Computed values

Within r2SCAN meta-GGA, Hf6Pt7Al16 intermetallic (space group Fm-3m, cubic) is found to have a root-mean-square displacement of Hf along one axis at 0 K of 0.031 Å, a root-mean-square displacement of Pt along one axis at 0 K of 0.030 Å and a root-mean-square displacement of Al along one axis at 0 K of 0.048 Å.

zirconium titanium oxide (ZrTi2O6) (space group Cm, monoclinic) was studied in r2SCAN meta-GGA, where its spontaneous polarisation equals 36.5 μC/cm², its upper limit of the energy barrier to polarisation reversal equals 6.4 meV per atom, its potential-well depth of the polar phase (upper limit) equals 6.4 meV per atom, its upper bound on the ideal switching field equals 3.8 MV/cm and its E_nonpolar − E_polar equals 6.4 meV per atom.

AgCu2SbSe4 (space group I-42m, tetragonal) was studied in r2SCAN+SOC (remark: The undoped crystal's own electrons and holes change the coefficient by 10 μV/K or more up to 10²⁰ per cm³ at 300 K, up to 10²⁰ at 600 K and up to 10²¹ at 900 K, and the second set's often at heavier doping and lower temperature too. Those values, of which some even have their sign reversed, hang on the overlap, and on giving electrons and holes the same relaxation time. r2SCAN can close a real gap), where its electrical conductivity per relaxation time σ/τ of the undoped material at 300 K equals 3.9 ×10¹⁸ per Ω m s, its electrical conductivity per relaxation time σ/τ of the undoped material at 600 K equals 7.6 ×10¹⁸ per Ω m s and its electrical conductivity per relaxation time σ/τ of the undoped material at 900 K equals 13 ×10¹⁸ per Ω m s.

Within r2SCAN meta-GGA, CuInSnS4 (space group Imma) is found to have a high-frequency dielectric constant ε∞ of 8.92, an ionic contribution to the dielectric constant of 5.22, a refractive index n of 2.99, an optical anisotropy Δn of 0.069, an electronic zero-frequency reflectivity R(0) of 0.248 and an αel of 25.2 Å³ per formula unit.